crystal & space group & system & functional & result \\
\hline
SrPtZn & P63/mmc & - & SevenNet-l3i5 (machine-learned potential) & C44 22.17 GPa; Voigt-Reuss-Hill Poisson ratio ν_VRH 0.378; polycrystalline P-wave velocity 3.162 km/s; transverse sound velocity v_t of the polycrystalline aggregate 1.401 km/s; elastic-constant Debye temperature T_D 163.7 K \\
BaTeF₆ & Fm3̄m, no. 225 & - & DFT (PBEsol) & C44 3.44 GPa; Voigt-Reuss-Hill Poisson ratio ν_VRH 0.353 \\
NbNi₆Ga & P4/mmm, no. 123 & - & MACE-MPA-0 (machine-learned potential) & C44 121.9 GPa; Voigt-Reuss-Hill Poisson ratio ν_VRH 0.291; polycrystalline P-wave velocity 6.024 km/s; transverse sound velocity v_t of the polycrystalline aggregate 3.272 km/s; elastic-constant Debye temperature T_D 475.5 K \\
TaAuAl & P4/nmm & - & PET-OMat-S (machine-learned potential) & C44 45.90 GPa; Voigt-Reuss-Hill Poisson ratio ν_VRH 0.372; polycrystalline P-wave velocity 3.830 km/s; transverse sound velocity v_t of the polycrystalline aggregate 1.730 km/s; elastic-constant Debye temperature T_D 224.2 K \\
Ge5SSe2Te2 & R3m & - & PET-OMAD-S (machine-learned potential) & C44 34.41 GPa; Voigt-Reuss-Hill Poisson ratio ν_VRH 0.254; polycrystalline P-wave velocity 3.624 km/s; transverse sound velocity v_t of the polycrystalline aggregate 2.083 km/s; elastic-constant Debye temperature T_D 242.1 K \\
KLi₅Bi₂ & P3m1, no. 156 & - & PET-OMat-S+D3(BJ) (machine-learned potential) & C44 7.93 GPa; Voigt-Reuss-Hill Poisson ratio ν_VRH 0.221; polycrystalline P-wave velocity 3.021 km/s; transverse sound velocity v_t of the polycrystalline aggregate 1.808 km/s; elastic-constant Debye temperature T_D 205.7 K \\
Li₂BeSiSe₄ & I4̄, no. 82 & - & PET-OMAD-S (machine-learned potential) & C44 30.46 GPa; Voigt-Reuss-Hill Poisson ratio ν_VRH 0.307; polycrystalline P-wave velocity 4.269 km/s; transverse sound velocity v_t of the polycrystalline aggregate 2.251 km/s; elastic-constant Debye temperature T_D 272.9 K \\
Au₂GaAlO₄ & P6̄m2, no. 187 & - & DFT (PBEsol) & C44 31.87 GPa; Voigt-Reuss-Hill Poisson ratio ν_VRH 0.338; polycrystalline P-wave velocity 5.213 km/s; transverse sound velocity v_t of the polycrystalline aggregate 2.581 km/s; elastic-constant Debye temperature T_D 382.1 K \\
AgGaGeSe4 & I-4 & - & PET-OMat-S (machine-learned potential) & C44 23.92 GPa; Voigt-Reuss-Hill Poisson ratio ν_VRH 0.259; polycrystalline P-wave velocity 3.214 km/s; transverse sound velocity v_t of the polycrystalline aggregate 1.834 km/s; elastic-constant Debye temperature T_D 203.7 K \\
TaAs & I41md & at 8 GPa & DFT (PBEsol) & C44 102.8 GPa; Voigt-Reuss-Hill Poisson ratio ν_VRH 0.292; polycrystalline P-wave velocity 5.352 km/s; transverse sound velocity v_t of the polycrystalline aggregate 2.899 km/s; elastic-constant Debye temperature T_D 378.8 K \\
Sn₃Ge₂Si & P3m1, no. 156 & - & PET-OMat-S (machine-learned potential) & C44 26.60 GPa; Voigt-Reuss-Hill Poisson ratio ν_VRH 0.238; Vickers hardness predicted by an empirical model 4.483 GPa; polycrystalline P-wave velocity 4.159 km/s; transverse sound velocity v_t of the polycrystalline aggregate 2.437 km/s; elastic-constant Debye temperature T_D 260.9 K \\
BeCdPb₂P₄ & I4̄, no. 82 & - & PET-OMAD-S (machine-learned potential) & C44 38.47 GPa; Voigt-Reuss-Hill Poisson ratio ν_VRH 0.299; polycrystalline P-wave velocity 4.107 km/s; transverse sound velocity v_t of the polycrystalline aggregate 2.200 km/s; elastic-constant Debye temperature T_D 256.2 K \\
NbWSeTe₃ & P3m1, no. 156 & - & rVV10 & C44 11.46 GPa; Voigt-Reuss-Hill Poisson ratio ν_VRH 0.258 \\
AgSbAs₂ & I4̄2d, no. 122 & - & DFT (PBEsol) & C44 22.41 GPa; Voigt-Reuss-Hill Poisson ratio ν_VRH 0.368; polycrystalline P-wave velocity 3.744 km/s; transverse sound velocity v_t of the polycrystalline aggregate 1.711 km/s; elastic-constant Debye temperature T_D 191.8 K \\
In₇As₂Sb₅ & R3m, no. 160 & - & DFT (PBEsol) & C44 19.00 GPa; Voigt-Reuss-Hill Poisson ratio ν_VRH 0.300; Vickers hardness predicted by an empirical model 3.163 GPa; polycrystalline P-wave velocity 3.601 km/s; transverse sound velocity v_t of the polycrystalline aggregate 1.925 km/s; elastic-constant Debye temperature T_D 200.0 K \\
ZrTi2AgIn2 & I4/mmm & - & PET-OMat-S (machine-learned potential) & C44 70.09 GPa; Voigt-Reuss-Hill Poisson ratio ν_VRH 0.304; polycrystalline P-wave velocity 4.525 km/s; transverse sound velocity v_t of the polycrystalline aggregate 2.400 km/s; elastic-constant Debye temperature T_D 296.3 K \\